Simulation summary

| Crystal | Symmetry | System | Functional | Remark | Result |
|---|---|---|---|---|---|
| surface reaction CH3OH(ads) → CH3O(ads) + H(ads) on Cp-covered Mo(321) (2.4 Cp nm⁻²) | - | cell cross-section 1.67 nm^2 | rev-vdW-DF2 | the layer has a lower arrangement that the search missed | O-H separation at the saddle point for the dissociating bond 1.29 Å; imaginary frequency of the transition state (magnitude, rigid slab) 1349 cm-1; total net Bader charge of the adsorbed species in the TS geometry -0.45 e; ΔE_ZPE‡ for the forward reaction -0.19 eV |
| tungsten | Pm-3n, cubic | lithium diffusing by the vacancy mechanism, W-site substitutional–vacancy pair, vacancy also on the W site | PBEsol on r²SCAN geometries | the same calculation in r2SCAN missed its lab check on differences between solutes | Ea for diffusion, equilibrium cv 6.04 eV; activation energy of diffusion at a fixed vacancy concentration 2.28 eV |
| a-In–Ga–Zn–O with cation ratio In:Ga:Zn = 1:2:1 | - | Zn atom (bonded to 5 O; to 4 O without the defect; 2.61 Å from the defect) at interstitial H (charge -1; as a hydroxyl; nearest metals In at 2.5 Å, Zn at 2.6 Å, In at 2.7 Å, In at 2.7 Å and Zn at 2.8 Å) | r²SCAN | not checked against measurements; a learned potential made the glass; it may ionize in a larger cell; metals trap two of the electrons, and in HSE06 such forms are almost never as stable as charge +1; includes a lasting rearrangement of the glass; without the cell's charged background, about 0.2 eV higher per unit of positive charge; with the core hole its sign may differ | initial-state contribution to the Zn 1s binding energy shift from the average over Zn atoms in the defect-free film -0.26 eV; initial-state ΔBE(Zn 1s) vs. the same atom without the defect -0.13 eV |
| 3C-silicon carbide | - | platinum replacing silicon, M_tot = 1 μ_B at q = +1, M_tot = 2 μ_B at q = 0 | DD-r²SCAN | the spin is unsure; such values missed their lab check | luminescence band width at 0 K for capture of a hole by the defect with charge 0 0.34 eV |
| GaP (F-43m) with Se on 3.12% of the P sites (7.7×10²⁰ cm⁻³) | - | periodic array of neutral dopants, at the undoped r2SCAN lattice, no spin-orbit coupling | LAK on r²SCAN geometries | not checked against measurements | undoped-host L-valley offset EL − Ec 0.230 eV; shift of the L-point conduction band valley relative to EC after doping 0.026 eV; conduction valley offset ΔEΓ from the band edge (undoped host) 0.665 eV; doping-induced shift of the Γ valley relative to the conduction band edge -0.016 eV |
| N adsorbed on clean Nb(110), coverage 9.8 nm⁻² | - | 0.92 nm^2 surface supercell | r²SCAN+rVV10 | a rebuilt layer, which a real surface needn't reach | mean net Bader charge on added N coordinated to 6 Nb and lying more than 0.6 Å below at least one of them -1.74 e; average N-Nb bond length for added N bonded to 6 Nb (at least one of them more than 0.6 Å above the N) 2.162 Å |
| substrate-free Hf0.5Zr0.5O2 film with a thickness of 8 cation layers, cut parallel to the (011) plane of the polar Pca21 crystal | - | polarization along c, alternating Hf and Zr planes, biaxially strained by -3%, passivated with 1 OH⁻ (positive face) and 1 H⁺ (negative face) per 35 Å² cell | HSE06 on r²SCAN+rVV10 geometries | not checked against measurements; the bare film is only metastable; it may have no barrier to the lower form; sensitive to the arrangement of H; only metastable | IE shift vs. bare film (from bulk Ev, avg. of both faces) -0.44 eV |
| F-decorated N vacancy close to the interface of Si2N2O on Si(001) | - | d_int = 0.2 Å (in Si, from interface #1) | HISS | one site in one model; the defect moves or rebonds away from this site; not checked against measurements | detachment energy of fluorine as a free atom, with the charge state staying at +1 4.67 eV; fluorine binding energy referenced to the free atom for a Fermi level at the silicon valence band edge (positive when bound) 4.90 eV; Eb vs. free F atom (EF at Si midgap, positive if bound) 5.18 eV |